Simulation summary

When NaH$_2$PO$_2$ in C2/m is calculated with r2SCAN+rVV10, the out-of-plane hole effective mass (⊥ ab) is 5.3 m₀, the m$_h$* (∥ b) is 7.2 m₀ and the a-axis hole mass m$_h$,a is 9.6 m₀.
We ran r2SCAN+rVV10 on C$_5$H$_9$Br$_4$FeN$_2$ in P2$_1$ and found that its hole effective mass along the c axis is 2.3 m₀ and its a-axis hole mass m$_h$,a is 21 m₀.
When defect chalcopyrite CdGa$_2$Se$_4$ is calculated with r2SCAN+rVV10, the hole eff. mass (ab plane) is 0.98 m₀ and the hole effective mass along the c axis is 0.88 m₀.
When NiAl$_2$S$_4$ in R-3m is calculated with r2SCAN+rVV10, the hole eff. mass (ab plane) is 0.70 m₀.
When La$_3$N$_2$Cl$_3$ in Cmcm is calculated with r2SCAN+rVV10, the a-axis hole mass m$_h$,a is 0.96 m₀ and the hole effective mass along the c axis is 13 m₀.
When PbMn$_2$F$_8$ in I-42m is calculated with r2SCAN+U, the hole eff. mass (ab plane) is 4.1 m₀ and the hole effective mass along the c axis is 27 m₀.
We ran r2SCAN+rVV10 on CsMgInAs$_2$ in C2/m and found that its m$_h$* (2° from a) is 0.60 m₀, its m$_h$* (∥ b) is 0.88 m₀ and its effective mass of holes at 2° to the ab-plane normal is 6.0 m₀.
When C$_2$H$_2$ClN$_3$ in Pca2$_1$ is calculated with r2SCAN+rVV10, the hole effective mass along the c axis is 12 m₀, the m$_h$* (∥ b) is 15 m₀ and the a-axis hole mass m$_h$,a is 16 m₀.
We ran r2SCAN+U on Li$_5$Fe$_3$O$_2$F$_{10}$ in P1 and found that its m$_h$* (7° from a) is 1.5 m₀ and its effective hole mass at 20 degrees from the direction perpendicular to the a–c plane is 5.5 m₀.
When kaolinite Al$_2$Si$_2$O$_5$(OH)$_4$ is calculated with r2SCAN+rVV10, the m$_h$* along [110] is 3.3 m₀ and the m$_h$* along [1−10] is 4.4 m₀.
When NaPtPuO$_6$ in P-31c is calculated with r2SCAN, the hole eff. mass (ab plane) is 2.6 m₀ and the hole effective mass along the c axis is 49 m₀.
We ran r2SCAN+rVV10 on CdOsBr$_6$ in C2/m and found that its m$_h$* along [101] is 0.64 m₀, its m$_h$* (∥ b) is 21 m₀ and its m$_h$* along [10−1] is 40 m₀.
We ran r2SCAN on Rb$_3$Cd$_2$SnF$_9$ in P-3m1 and found that its hole eff. mass (ab plane) is 1.3 m₀ and its hole effective mass along the c axis is 2.4 m₀.
When TlNiCrCl$_6$ in P312 is calculated with r2SCAN+U+rVV10, the hole eff. mass (ab plane) is 2.3 m₀ and the hole effective mass along the c axis is 0.84 m₀.
We ran r2SCAN+rVV10 on Cs$_2$CeY$_2$S$_6$ in C2/m and found that its m$_h$* (11° from a) is 1.2 m₀, its m$_h$* (∥ b) is 2.0 m₀ and its effective mass of holes at 11° to the ab-plane normal is 6.5 m₀.
When KCmSiSe$_4$ in P2$_1$ is calculated with r2SCAN+rVV10, the m$_h$* (∥ b) is 0.56 m₀, the m$_h$* (20° from a) is 10 m₀ and the hole mass m$_h$ at 5 degrees from [101] is 20 m₀.